Simulation summary

MgTi₁₁O₂₀ (Cm) by r2SCAN+U -> elastic stiffness constant C46 -7.1 GPa
CuInHfS₃ (P2₁/m) by r²SCAN -> elastic stiffness constant C11 41.6 GPa, elastic stiffness constant C12 17.7 GPa, elastic stiffness constant C13 36.0 GPa, elastic stiffness constant C22 113 GPa, elastic stiffness constant C23 28.9 GPa, elastic stiffness constant C33 82.9 GPa